{"formula": "low-density non-crystalline InGaZnO4 (mass density 5.53 g/cm³)", "case": "O atom (bonded to 4 In; to 3 In without the defect; 3.69 Å from the defect) at an O vacancy (charge 0; the missing O was bonded to 3 In; nearest metals In at 1.8 Å, In at 2.3 Å, In at 2.3 Å, Ga at 3.6 Å and Zn at 3.6 Å)", "xc": "HSE06 on r2SCAN geometries", "remark": "such values missed their lab check; a learned potential made the glass", "nuclear quadrupole coupling constant C_Q of ¹⁷O [MHz]": 4.04}
{"formula": "amorphous In-Ga-Zn oxide (In:Ga:Zn = 1:3:2)", "case": "O atom (bonded to 2 Ga and 2 Zn; to 2 Ga and 1 Zn without the defect; 2.68 Å from the defect) at interstitial H (charge -1; as a hydroxyl; nearest metals Ga at 2.4 Å, Ga at 2.5 Å, Zn at 2.6 Å, Zn at 2.7 Å and In at 2.8 Å)", "xc": "r²SCAN", "remark": "such values missed their lab check; a learned potential made the glass; metals trap two of the electrons, and in HSE06 such forms are almost never as stable as charge +1", "nuclear quadrupole coupling constant C_Q of ¹⁷O [MHz]": -2.99, "EFG asymmetry parameter η": 0.18}